Simulation summary

1. Al2PAs (Cm), (010) surface, 6.0 Å film: PBE0@PBE theoretical band gap 1.65 eV